Computed values

We ran HSE12 on Pd2RhAl3 (P-3m1) (remark: doubtful: it includes the strain energy of another functional's geometry) and found that its mixing energy relative to RhAl and PdAl in the Pm-3m structure is 66.92 meV/atom.